First-principles data

According to WC, Mg2CdHgZn2Te6 [C2] (remark: doubtful: it includes the strain energy of another functional's geometry) has an enthalpy of mixing ΔH_mix from the Imm2 end members MgHgZnTe3 and MgCdZnTe3 of 0.213 meV atom⁻¹.